Computed values

HfZr2Nb2N5 (I4mm), at 20 GPa
functional: DFT-PBEsol
relative change in volume ΔV/V0: -5.787 %

tetragonal SrSnHf2O6 (P4/mmm), at 6 GPa
functional: DFT-PBEsol
relative change in volume ΔV/V0: -3.111 %

rhombohedral YVN2Br2 (R3m), at 0.5 GPa
functional: PBE+D3(BJ)
relative change in volume ΔV/V0: -1.263 %

CsInO2 (P63/mmc), at 8 GPa
functional: DFT-PBEsol
relative change in volume ΔV/V0: -6.947 %

trigonal ordered Mg0.5Cd0.5S (P3m1), at 4 GPa
functional: DFT (LDA)
relative change in volume ΔV/V0: -5.384 %

rutile NbO2, at 3 GPa
functional: DFT (r2SCAN)
relative change in volume ΔV/V0: -1.144 %

rhombohedral ZrMoN2 (R-3m), at 5 GPa
functional: DFT (r2SCAN)
relative change in volume ΔV/V0: -1.629 %

rhombohedral Li2MnV3O8 (R3m), at 8 GPa
functional: DFT-PBE
relative change in volume ΔV/V0: -5.287 %